At the r²SCAN+D4+SOC level, the (112̄0) face of rhombohedral Ba₃Au (R3̄m, no. 166) (t_film = 9.2 Å) shows an E_surf of 0.5 J/m2.